Formula & Space group & Case & Functional & Density of states within about 0.2 eV of the Fermi energy [states/eV per atom] & Relative energy vs. the run started from ferromagnetic order [meV per Fe atom] \\
\hline
Fe$_{8}$Ag & I4/mmm, #139 & no spin & r2SCAN meta-GGA & 1.442 & 858.7 \\